With r²SCAN, we obtain for the nitrogen dangling bond with two Ga and one Al back-bond neighbors near the interface between Al2O3 and Al0.25Ga0.75N(0001) (1.1 Å into the Al0.25Ga0.75N from interface 2, the N face, (000-1), of Al0.25Ga0.75N against Al2O3, total charge 0, reaction: N• + H2 → N-H + H) (remark: one path at one site in one model; the start was held apart, and is no minimum; a doubtful saddle; no saddle lies above both ends; not checked against measurements) an Ea,fwd of 0.00 eV.
Calculations on a near-interface dangling-bond defect on a Si atom bonded to three O atoms, in SiO2 on (001) silicon (model 2) (2.6 Å into the amorphous SiO2 from interface 1, total charge 0, reaction: Si• + H2 → Si-H + H) with LC-ωPBE (remark: one path at one site in one model; the reactants have a lower arrangement; the same calculation in HSE06 missed its lab check) yield an Ea,fwd of 0.49 eV.
With HISS, we obtain for a near-interface Si dangling bond with two C and one N back-bonds at nitrided SiO2 on 4H-SiC(11-20) (0.6 Å into the 4H-SiC from interface 2, total charge 0, reaction: Si• + HF → Si-F + H) (remark: one path at one site in one model; not checked against measurements) an Ea,fwd of 0.88 eV, a reverse reaction barrier of 1.86 eV and an energy difference between final and initial states, E_f − Ei of -0.98 eV.
Calculations on an unsaturated bond on a Ga atom bonded to three N atoms, close to the interface of SiO2 on the polar faces of GaN (0.7 Å into the GaN from interface 1, the Ga face, (0001), of GaN against SiO2, total charge 0, reaction: among the atoms of Ga• + HF, a step that breaks N-Ga, Ga-F and O-H and forms Ga-H, Ga-F and Ga-O) with r²SCAN+rVV10 (remark: one path at one site in one model; a more direct path may be much lower; more than one step, with one saddle converged; not checked against measurements) yield an Ea,fwd of 1.77 eV and a reverse reaction barrier of 0.59 eV.
With HISS, we obtain for a regular Zn-O bond near the interface of amorphous HfO2 on amorphous InGa3Zn2O8 (0.2 Å into the amorphous InGa3Zn2O8 from interface 2, total charge 0, reaction: Zn-O + H2 → Zn-H + H-O) (remark: one path at one site in one model; not checked against measurements) an Ea,fwd of 0.17 eV, a reverse reaction barrier of 0.87 eV and an energy difference between final and initial states, E_f − Ei of -0.70 eV.
With r²SCAN, we obtain for an O vacancy near the interface of monoclinic HfO2(001) on amorphous SiO2 (0.2 Å into the monoclinic HfO2 from interface 1, total charge +1, reaction: H in the O vacancy → the vacancy + H on a nearby anion) (remark: one path at one site in one model; a route with other bond changes is lower; not checked against measurements) an Ea,fwd of 2.20 eV and a reverse reaction barrier of 0.58 eV.
With HISS, we obtain for a Si_3≡Si• centre near the interface of SiO2 on Si0.75Ge0.25(001) strained to Si (0.8 Å into the Si0.75Ge0.25 from interface 2, total charge +1, reaction: Si-H + H in a bond of the channel → bare Si + H2) (remark: one path at one site in one model; the H2 is bound to the site; the reactants have a lower arrangement; the same calculation in HSE06 missed its lab check) an Ea,fwd of 1.00 eV and an energy difference between final and initial states, E_f − Ei of 0.56 eV.
Calculations on Si dangling bond back-bonded to one Ge, one O and one Si near the interface of HfO2/SiO2 on Si0.5Ge0.5(001) pseudomorphically strained to Si (0.4 Å into the Si0.5Ge0.5 from interface 4, the lower (001) face of Si0.5Ge0.5 against SiO2, total charge 0, reaction: Si• + H2 → Si-H + H) with r²SCAN+rVV10 (remark: one path at one site in one model; the released atom ends up bonded, not free; the same calculation in HSE06 missed its lab check) yield an Ea,fwd of 1.00 eV.
Calculations on a Si dangling bond (backed by three Si, a model of the Pb1 centre) near the interface of Si4O5N2 on (001) silicon (1.0 Å into the Si from interface 2, total charge 0, reaction: Si• + H2 → Si-H + H) with r²SCAN+rVV10 (remark: one path at one site in one model; the released atom ends up bonded, not free; the same calculation in HSE06 missed its lab check) yield an Ea,fwd of 0.94 eV, a reverse reaction barrier of 0.47 eV and an energy difference between final and initial states, E_f − Ei of 0.46 eV.
With HISS, we obtain for non-defect O atom near the interface of a-InGaZnO4 with an a-SiO2 overlayer (3.2 Å into the amorphous SiO2 from interface 1, total charge +1, reaction: O-H → H on another O, sought towards the channel's middle) (remark: one path at one site in one model; may include a change elsewhere in the stack; not checked against measurements) an Ea,fwd of 0.91 eV, a reverse reaction barrier of 2.04 eV and an energy difference between final and initial states, E_f − Ei of -1.13 eV.
Calculations on an O vacancy near the interface of HfO2/SiO2 on Si0.75Ge0.25(001) strained to Si (0.7 Å into the amorphous SiO2 from interface 1, the upper (001) face of Si0.75Ge0.25 against SiO2, total charge +1, reaction: among the atoms of Si-H-Si, a step that breaks Si-H and forms Si-Si and O-H) with r²SCAN (remark: one path at one site in one model; a more direct path may be much lower; not checked against measurements) yield an Ea,fwd of 2.32 eV.
Calculations on an O vacancy near the interface of HfO2/SiO2 on Si(001) (0.7 Å into the amorphous SiO2 from interface 1, the upper (001) face of Si against SiO2, total charge 0, reaction: Si-Si + HF → Si-F + H-Si) with r²SCAN+rVV10 (remark: one path at one site in one model; an end point may not be fully relaxed; the reactants have a lower arrangement; not checked against measurements) yield an Ea,fwd of 1.09 eV and an energy difference between final and initial states, E_f − Ei of -1.68 eV.
With LC-ωPBE, we obtain for an unsaturated As bond with As, Ga and In back-bonds, one each, near the interface of Al2O3 on As-terminated In0.5Ga0.5As(001) (1.3 Å into the In0.5Ga0.5As from interface 1, the upper As-terminated (001) face of In0.5Ga0.5As against Al2O3, total charge 0, reaction: As• + H2O → As-OH + H) (remark: one path at one site in one model; the released atom ends up bonded, not free; an end point may not be fully relaxed; may include a change elsewhere in the stack; more than one step, with one saddle converged; the path dips below its start; not checked against measurements) an Ea,fwd of 2.36 eV.
With r²SCAN, we obtain for regular Ga-O bond near the a-Al2O3/a-InGaZnO4 interface (2.3 Å into the amorphous InGaZnO4 from interface 1, total charge 0, reaction: among the atoms of Ga-O + HF, a step that breaks Ga-O and O-H and forms O-H) (remark: one path at one site in one model; a more direct path may be much lower; not checked against measurements) an Ea,fwd of 0.46 eV and a reverse reaction barrier of 0.62 eV.
Calculations on an N dangling bond bonded to two Si and one Al, close to the interface of Si3N4 on polar Al0.25Ga0.75N faces (1.2 Å into the amorphous Si3N4 from interface 1, the metal face, (0001), of Al0.25Ga0.75N against Si3N4, total charge 0, reaction: N-H + H′2 → N-H′ + HH′) with RPBE (remark: one path at one site in one model; an end point may not be fully relaxed; more than one step, with one saddle converged; not checked against measurements) yield an Ea,fwd of 1.25 eV.
Calculations on a Ge dangling bond (backed by three Ge) near the interface of GeO2 on Ge(001) (0.9 Å into the Ge from interface 1, total charge 0, reaction: Ge-H + H2O → Ge-OH + H2) with r²SCAN (remark: one path at one site in one model; not checked against measurements) yield an Ea,fwd of 1.76 eV.
With r²SCAN+rVV10, we obtain for an O vacancy near the interface of amorphous Al2O3 on amorphous InGa3Zn2O8 (0.7 Å into the amorphous Al2O3 from interface 1, total charge 0, reaction: the O vacancy + H2 → 2 H on its cations) (remark: one path at one site in one model; the reactants have a lower arrangement; not checked against measurements) an Ea,fwd of 0.29 eV and an energy difference between final and initial states, E_f − Ei of -1.81 eV.
Calculations on a silicon dangling bond back-bonded to three silicon atoms near the interface of Al2O3 with Si(001) (0.9 Å into the Si from interface 1, the upper (001) face of Si against Al2O3, total charge 0, reaction: Si-H + H2O → Si-OH + H2) with r²SCAN+rVV10 (remark: one path at one site in one model; a route with other bond changes is lower; not checked against measurements) yield an Ea,fwd of 1.61 eV and a reverse reaction barrier of 1.90 eV.
With HSE06, we obtain for an O vacancy near the a-Al2O3/ZnO(11-20) interface (5.5 Å into the ZnO from interface 1, total charge +1, reaction: H in the O vacancy → the vacancy + H on a nearby anion) (remark: one path at one site in one model; not checked against measurements) an Ea,fwd of 2.00 eV.
With HSE06, we obtain for regular Zn-O bond near the a-HfO2/a-InGaZn4O7 interface (0.2 Å into the amorphous HfO2 from interface 1, total charge 0, reaction: among the atoms of Zn-O + HF, a step that breaks Zn-O, Zn-O, Hf-O, Hf-F, Hf-O, Hf-O, Hf-F, Hf-O and O-H and forms Ga-O, Hf-O, Hf-O, Hf-O, Hf-F, Hf-F and O-H) (remark: one path at one site in one model; a more direct path may be much lower; not checked against measurements) an Ea,fwd of 1.59 eV and a reverse reaction barrier of 1.21 eV.
With HSE06, we obtain for V_O defect in the interface region of a-La2O3 on a-SiO2 (0.5 Å into the amorphous La2O3 from interface 1, total charge +2, reaction: H in the O vacancy + H on a nearby anion → the vacancy + H2) (remark: one path at one site in one model; more than one step, with one saddle converged; not checked against measurements) an Ea,fwd of 3.65 eV.
With r²SCAN, we obtain for V_O defect in the interface region of a-Al2O3 on a-InGaZn4O7 (0.2 Å into the amorphous InGaZn4O7 from interface 2, total charge 0, reaction: the O vacancy + H2 → 2 H on its cations) (remark: one path at one site in one model; not checked against measurements) an Ea,fwd of 0.87 eV, a reverse reaction barrier of 1.06 eV and an energy difference between final and initial states, E_f − Ei of -0.20 eV.
Calculations on V_O defect in the interface region of a-ZrO2 on a-SiO2 (0.3 Å into the amorphous ZrO2 from interface 1, total charge +2, reaction: H in the O vacancy + H on a nearby anion → the vacancy + H2) with HISS (remark: one path at one site in one model; the reactants have a lower arrangement; not checked against measurements) yield an Ea,fwd of 1.97 eV and an energy difference between final and initial states, E_f − Ei of 0.23 eV.
Calculations on a Si dangling bond (backed by three Si) near the interface of HfO2 on Si(001) (0.7 Å into the Si from interface 2, the lower (001) face of Si against HfO2, total charge 0, reaction: Si• + H2O → Si-OH + H) with HISS (remark: one path at one site in one model; the molecule starts bonded to another atom; the released atom ends up bonded, not free; an end point may not be fully relaxed; more than one step, with one saddle converged; not checked against measurements) yield an Ea,fwd of 0.36 eV.
With r²SCAN+rVV10, we obtain for an N dangling bond (backed by three Ga) near the interface of Al2O3 on GaN(0001) (1.1 Å into the GaN from interface 2, the N face, (000-1), of GaN against Al2O3, total charge 0, reaction: N-H + H′2 → N-H′ + HH′) (remark: one path at one site in one model; not checked against measurements) an Ea,fwd of 1.82 eV, a reverse reaction barrier of 1.81 eV and an energy difference between final and initial states, E_f − Ei of 0.00 eV.
Calculations on V_O defect in the interface region of a-HfO2 on a-In3GaZn2O8 (2.9 Å into the amorphous In3GaZn2O8 from interface 1, total charge 0, reaction: the O vacancy + H2 → 2 H on its cations) with r²SCAN+rVV10 (remark: one path at one site in one model; the reactants have a lower arrangement; not checked against measurements) yield an Ea,fwd of 1.11 eV and an energy difference between final and initial states, E_f − Ei of -0.03 eV.
With HSE06, we obtain for a regular As-As bond near the interface of Al2O3 on As-terminated GaAs(001) (1.0 Å into the GaAs from interface 1, the upper As-terminated (001) face of GaAs against Al2O3, total charge 0, reaction: As-As + H2O → As-OH + H-As) (remark: one path at one site in one model; an end point may not be fully relaxed; not checked against measurements) an Ea,fwd of 1.91 eV, a reverse reaction barrier of 0.58 eV and an energy difference between final and initial states, E_f − Ei of 1.33 eV.